{"compound": "Na2S5(110) on top of Ca2SnO4(010)", "method": "r²SCAN+rVV10", "work of interfacial separation [J/m^2]": 0.62, "minimum atom–atom distance between film and substrate [angstrom]": 2.21, "interfacial dipole [eV]": 0.23}
{"compound": "cubic C(100) on top of ZnAs2(100)", "method": "r²SCAN+rVV10", "work of interfacial separation [J/m^2]": 1.04, "minimum atom–atom distance between film and substrate [angstrom]": 1.99, "interfacial dipole [eV]": 0.97}